DFT results

ordered AgGaSe0.5S1.5 (space group C2, no. 5) by r²SCAN → donor level depth E_C − E_D (hydrogenic model) 26.0 meV, donor Bohr radius 29.2 angstrom, static dielectric constant for point-charge screening 9.5
stannite CZGeS by r²SCAN → donor level depth E_C − E_D (hydrogenic model) 22.3 meV, donor Bohr radius 30.7 angstrom, static dielectric constant for point-charge screening 10.5
CaGaAlSe4 (space group P4/nbm, no. 125) by r2SCAN+rVV10 → donor level depth E_C − E_D (hydrogenic model) 47.1 meV, donor Bohr radius 14.0 angstrom, static dielectric constant for point-charge screening 11.0
K2Cu2ThS4 (space group C2/m, no. 12) by r²SCAN → donor level depth E_C − E_D (hydrogenic model) 217.2 meV, donor Bohr radius 3.1 angstrom, static dielectric constant for point-charge screening 10.7